Computed values

[PBEsol ΔSCF on r²SCAN+rVV10 geometries] ZnO(0001) (wurtzite, hydroxylated, 5.6 bridging OH/nm²), surface Zn atom (bonded to 3 O, and to O of the adsorbate; 1.4 Å below the adsorbate-free surface's top heavy atom) beside the adsorbed product of the step OH* + MeOH → OMe* + H2O, areal coverage of 0.92 per square nanometer (remark: the slab has an unscreened polarization field; the slab's own field lowers the top's lines by roughly 0.2 eV against the substrate's; the product may have lower forms): E_B(Zn 2p3/2) − E_B(substrate Zn 2p3/2) = 0.20 eV
[r²SCAN ΔSCF on r²SCAN+rVV10 geometries] zinc-blende ZnS(110), with one H2S for each top Zn, a third of them split into SH and H, surface Zn atom (bonded to 3 S, and to Cl of the adsorbate; 2.0 Å below the adsorbate-free surface's top heavy atom) beside reacted HCl (split into Cl (on Zn) and H (on S)), coverage 0.82 per nm² (remark: its lab check passed, but had no case like this; the surface is metastable, as it has a lower form; other products may be lower): E_B(Zn 2p3/2) − E_B(substrate Zn 2p3/2) = -0.21 eV, initial-state term of ΔE_B(Zn 2p3/2) relative to the substrate line = -0.50 eV, Zn 2p3/2 XPS shift due to final-state effects, measured from the substrate's own peak = 0.29 eV